Simulation summary

r2SCAN ΔSCF on r2SCAN+rVV10 geometries run on (-111)-oriented monoclinic HfO₂ after surface hydroxylation (2.3 × 10¹⁴ terminal and 2.3 × 10¹⁴ bridging OH groups/cm²), O atom (in C4H10O3P; bonded to P, and to Hf of the surface; one of 2 alike) of reacted BuPO3H2 (split into C4H10O3P (on Hf) and H (on O)), surface coverage 0.76 nm⁻² (remark: its lab check passed, but had no case like this; other products may be lower) finished: O 1s core-level binding energy (CLBE, from the surface's pre-adsorption vacuum level, aligned to one measured peak) = 536.34 eV, O 1s core-level shift with respect to the substrate line = 1.13 eV, initial-state contribution to the substrate-referenced oxygen 1s binding-energy shift = 0.12 eV, ΔBE_final(O 1s) vs. substrate peak = 1.01 eV
r2SCAN ΔSCF on r2SCAN+rVV10 geometries run on hydroxylated α-cristobalite SiO₂(101) (single silanols, 4.9 OH/nm²), O atom (in C4H10AlO4; bonded to O and Al) of the adsorbed product of the step O-AlMe(OiPr)* + O3 → O-Al(OiPr)(OOOMe)* (earlier: AlMe2(OiPr) monomer binds at O-H and loses Me as CH4), surface coverage 0.61 nm⁻² (remark: its lab check passed, but had no case like this; the product may have lower forms; less sure, as electrons probably drifted into a level that the hole pulls down) finished: O 1s core-level binding energy (CLBE, from the surface's pre-adsorption vacuum level, aligned to one measured peak) = 538.46 eV, O 1s core-level shift with respect to the substrate line = 0.49 eV, ΔBE_final(O 1s) vs. substrate peak = -0.26 eV